First-principles data

| Crystal | Space group | Case | Theory | Remark | Result |
|---|---|---|---|---|---|
| Yb3InC | Pm-3m | -1% uniaxial strain along [111] | GAM | - | density of states N(E) averaged over approximately E_F ± 0.2 eV 1.475 states/eV per atom; energy relative to the unstrained structure 0.556 meV atom⁻¹; longitudinal stress in uniaxial tension (+) or compression (−) -0.513 GPa |
| In3MgSr2 | Cm | - | GGA-PBEsol | - | formation energy from the elements -0.43 eV per atom |
| F6NO2V | C2/m | - | HSE06+D3(BJ) | - | theoretical energy gap 5.05 eV |
| Fe5Si | P4/mmm | - | r2SCAN+SOC | - | density of states N(E) averaged over approximately E_F ± 0.2 eV 0.497 states/eV per atom; maximum spin magnetic moment on a single atom 2.756 Bohr magnetons; max. abs. orbital moment on a single atom 0.045 Bohr magnetons |
| F4O2Os | P61 | +1.5% biaxial strain in the (0001) plane, other dimensions held | r2SCAN+rVV10+SOC | doubtful | CBM effective mass 7.03 m_e |
| MnGe2 | P4/mmm | spins alternating (001) planes | GGA-PBEsol | - | volume per atom 14.4 A^3/atom |
| Co2Ni5Sn | I4/mmm | at 5 GPa | HSE03 | - | net spin moment 0.88 μB/atom |
| Cr6GaGe | Pm-3 | +2.4% biaxial strain in the (001) plane | SCAN | - | theoretical energy gap 0.00 eV |
| LiRbTe2Zn | I-4m2 | - | r²SCAN | - | CBM effective mass 0.20 m_e |
| CuPSiZr | P4/nmm | - | MS2 | doubtful: it includes the strain energy of another functional's geometry | formation energy from the elements -0.71 eV per atom |
| LuVN2 | P63/mmc | - | HSE06 | - | theoretical minimum direct energy gap 0.875 eV |
| NiOBr | Pmmn | on the lattice of TiOBr | r2SCAN+rVV10 | - | theoretical energy gap 0.00 eV |